formula  symmetry  theory  result
NpSc$_2$NiO$_8$  C2/m  r2SCAN+U  magnitude of C$_Q$(Sc) 15.1 MHz; highest nuclear quadrupole resonance frequency of scandium 2.93 MHz
HgMgSe$_2$  P1  r2SCAN+rVV10  first-neighbor distance r(Mg–Se) 2.55 Å; first-neighbor distance r(Hg–Se) 2.57 Å